Computed values

HISS+SOC run on BiGaSr [Pnma], (1 1 0) surface, 8.4 Å film finished: electron work function = 3.43 eV
HSE03 run on Cu2LaMg [P6_3/mmc], (10-10) surface, 4.0 Å film finished: electron work function = 2.86 eV
DFT (r2SCAN) run on InAu5 [P2/m], (1 1 0) surface, 5.7 Å film (remark: doubtful: the cells may differ in a second way, such as a distortion that only some of them made, so their differences needn't come from the stated change) finished: electron work function = 4.82 eV
r2SCAN+SOC run on AgPSe [Pnma], (100) surface, 18.4 Å film finished: electron work function = 4.57 eV
r2SCAN+D3(BJ) run on copper dioxide [R-3m], sheet, 2 layers finished: electron work function = 7.86 eV
DFT (r2SCAN) run on Mo6W3V2Nb [Cmmm], (0 1 0) surface, 14.0 Å film finished: electron work function = 4.19 eV
r2SCAN+D3(BJ) run on TiScN [Pnma], (1 0 0) surface, 10.6 Å film (remark: doubtful: the cells may differ in a second way, such as a distortion that only some of them made, so their differences needn't come from the stated change) finished: electron work function = 3.35 eV
r2SCAN+SOC run on Pt3Ba [R-3m], (11-20) surface, 9.1 Å film finished: electron work function = 3.83 eV
hybrid DFT (HSE06) run on Nb5VW4 [P4/mmm], (110) surface, 9.0 Å film finished: electron work function = 4.72 eV
DFT-PBEsol run on SnGeSe2, arsenic replacing selenium (next to 2 Ge and 1 Sn) in a sheet, 1 in 16 (remark: doubtful) finished: electron work function = 4.50 eV
DFT (r2SCAN) run on MoTi [Pmmn], (0 1 0) surface, 7.9 Å film finished: electron work function = 3.46 eV
mBEEF run on Mg8Au3Sn2 [Cmmm], (010) surface, 20.5 Å film finished: electron work function = 4.58 eV